## Si(100)-(2×1), with one Cl on each dimer atom, etch step (*Si)2(*SiCl)CCl + Cl2(g) → (*Si)2CCl2 + *SiCl2 (Cl2 breaking the C-Si dimer bond; C in place of the reacting Si atom), 1.18 nm² cell
HSE06-D3(BJ)//r2SCAN+rVV10 results
remark: its k-points omit Γ, so the gap may be too wide
calculated E_gap (thin slab, incl. surface states, before reaction): 1.91 eV
vacuum-aligned HOMO level of the starting slab: -6.53 eV
energy of the lowest unoccupied state of the initial slab, referenced to vacuum: -4.62 eV
calculated gap between the highest occupied and lowest unoccupied levels of the thin slab, surface states included, after the step and loss of any gaseous product: 1.97 eV
highest occupied orbital energy ε_HOMO of the slab relative to E_vac (post-step, any volatile product removed): -6.53 eV
lowest unoccupied orbital energy ε_LUMO of the slab relative to E_vac (post-step, any volatile product removed): -4.56 eV

## SiO2(101) (α-cristobalite, 4.9 single silanols/nm²), reaction Mg-O-H* + Zr(NMe2)4 → Mg-O-Zr(NMe2)3* + HNMe2 (next cycle's ligand exchange; following O-H* + MgCp2 → O-Mg(C5H5)* + CpH and then O-Mg(C5H5)* + H2O → O-Mg(OH)* + CpH; the grafted Mg is bonded to two O and one OH of the surface), 1.63 nm² cell
HSE06-D3(BJ)//r2SCAN+rVV10 results
remark: the starting surface has a lower form
calculated energy gap of the unreacted thin slab including surface states: 6.67 eV
vacuum-referenced highest occupied level of the unreacted slab: -8.13 eV
E_LUMO of the slab vs. vacuum (before the step): -1.46 eV
calculated thin-slab band gap including surface states at the transition state: 4.37 eV
calculated E_gap (thin slab, incl. surface states, after reaction, any gas product removed): 4.84 eV
highest occupied orbital energy E_HOMO of the reacted slab (vacuum level at zero, any gaseous product desorbed): -5.70 eV

## H-Ge(111) surface with each top Ge atom singly terminated, etch step (*Ge)Si(OH)3 + H2O(g) → *GeH + Si(OH)4(g) (H2O breaking the last Si-Ge back bond), 1.25 nm² cell
HSE06-D3(BJ)//r2SCAN+rVV10 results
remark: its k-points omit Γ, so the gap may be too wide
calculated E_gap (thin slab, incl. surface states, before reaction): 1.82 eV
vacuum-aligned HOMO level of the starting slab: -4.78 eV
energy of the lowest unoccupied state of the initial slab, referenced to vacuum: -2.96 eV
calculated band gap of the thin slab at the transition state, including surface states: 1.78 eV
calculated gap between the highest occupied and lowest unoccupied levels of the thin slab, surface states included, after the step and loss of any gaseous product: 1.82 eV
highest occupied orbital energy ε_HOMO of the slab relative to E_vac (post-step, any volatile product removed): -4.87 eV